At the B3LYP level, In2TeSe [Cm] (Cm ordering, 48% unlike pairs) shows a computed energy gap of 1.13 eV. At the DFT-PBEsol level, In3As2Sb [I-4m2] shows a bulk modulus B0 of 51 GPa. According to DFT-PBEsol, Na3OCl [Pm-3m] (+2% biaxial strain in the (111) plane) has an εs of 19.5. According to DFT (LDA), MnCrY2O6 [P-6m2] has a net spin moment of 0.70 Bohr magnetons per atom. According to DFT-PBE, Al7P3Sb4 [Imm2] has a formation energy from the elements of -0.30 eV per atom. According to rVV10, Mo3WTe8 [Imm2] (-2.4% equibiaxial strain in (010)) has an average volume per atom of 25.7 Å3/atom. According to DFT-PBEsol, AlCo [P6_3/mmc] has a density of states within about 0.2 eV of the Fermi energy of 0.816 states/eV per atom, a spin polarization near EF of -22.81 %, a highest spin magnetic moment among all atomic sites of 0.584 μ_B, a Drude plasma energy ħω_p averaged over directions of 5.415 eV, an in-plane Drude plasma frequency of 4.427 eV and a c-axis Drude plasma frequency of 6.984 eV. At the DFT-PBE level, RuTiLa2O6 [P4/mmm] shows a crystal density of 6.972 g/cm³, an avg. NN distance rNN of 2.117 Å, an a of 5.548 Å, a lattice parameter c of 4.045 Å and an average of the 6 shortest interatomic distances from the Ru site of 2.014 Å. According to r2SCAN+rVV10, W3MoSe4Te4 [Pm] (remark: doubtful: it includes the strain energy of another functional's geometry) has a formation energy from the elements of -0.37 eV per atom. At the r2SCAN+rVV10 level, W2O3S3 [Cmm2] (remark: doubtful) shows a density of states within about 0.2 eV of the Fermi energy of 0.033 states/eV per atom. At the MACE-MPA-0 (machine-learned potential) level, LiPZr2O6 [P4/mmm] shows a lowest q = 0 optical phonon frequency ν_opt (minus sign if imaginary) of -392.3 cm^-1. At the PET-MAD-S 1.6 (machine-learned potential) level, TiSi5N8 [I-4] shows a Hill shear modulus of 108.3 GPa, a Young's modulus (Voigt–Reuss–Hill average) of 282.0 GPa, an elastic stiffness coefficient c11 of 325.4 GPa, an elastic stiffness coefficient c12 of 225.5 GPa, an elastic stiffness coefficient c13 of 188.5 GPa and an elastic stiffness coefficient c33 of 296.2 GPa. At the DFT-PBE level, Pt3Al4 [C2/m] (remark: doubtful: it includes the strain energy of another functional's geometry) shows a formation energy from the elements of -0.72 eV per atom. According to HSE06@PBE, SnSiGeO6 [P1] (-4.5% equibiaxial strain in (001)) has a computed direct gap Eg,dir of 5.057 eV. At the PET-MAD-S 1.6 (machine-learned potential) level, TaN [P63mc] shows a lowest q = 0 optical phonon frequency ν_opt (minus sign if imaginary) of 110.5 cm^-1. According to MACE-MPA-0 (machine-learned potential), WTa6Ge7 [C2/m] (remark: without LO-TO splitting) has a highest optical phonon frequency at Γ of 234 cm^-1. At the DFT-PBEsol level, IrMo3 [Pm-3n] shows a density of states within about 0.2 eV of the Fermi energy of 1.166 states/eV per atom. At the DFT-PBE level, SnZrSe4 [P-4m2] shows an average volume per atom of 25.8 Å3/atom. At the DFT (r2SCAN) level, TaHfGeO6 [Imm2] (at 15 gigapascals) shows a density of states within about 0.2 eV of the Fermi energy of 0.093 states/eV per atom. According to DFT (r2SCAN), a sheet of BiSbSe3 (+1.2% biaxial strain in its plane) (remark: doubtful) has an electron affinity (EA) of 5.13 eV. At the SevenNet-0 (machine-learned potential) level, KSnO3 [P4mm] shows a formation energy from the elements of -1.29 eV per atom. At the HSE06+D3(BJ) level, a sheet of GeSnS4 (on the lattice of GeSnSe4) shows a computed direct gap Eg,dir of 2.098 eV. At the DFT-PBE level, zinc-blende AlN (+1% equibiaxial strain in (111)) shows a lowest q = 0 optical phonon frequency ν_opt (minus sign if imaginary) of 616.8 cm^-1, an orientationally averaged electronic relative permittivity εr,∞ of 4.670, a zero-frequency electronic refractive index (directional average) of 2.161 and a signed birefringence (nε − nω) of -0.011. In the lab, unstrained AlN (P63mc) shows a refractive index of 2.15 (at 413.3 nm). In the lab, unstrained AlN (zinc blende, F-43m) shows an electronic permittivity of 4.2. According to PET-OMat-S (machine-learned potential), Al2CuIr [P4/mmm] has a lowest q = 0 optical phonon frequency ν_opt (minus sign if imaginary) of 111.8 cm^-1.